Calculated properties

compound, functional, remark, E_c − E_F at the interface [eV], E_F − E_v at the interface [eV]
TaN deposited on AlP(110), r²SCAN with HSE06 band edges, this method failed a lab check: a barrier's change between two contacts on one III–V crystal; this method failed a lab check: a barrier's change between two nitrides or other such compounds on Si or Ge, 0.54, 1.71
Ta₂B deposited on α-Ga₂O₃(0001), r²SCAN with HSE06 band edges, this method failed its lab check, 0.58, 4.04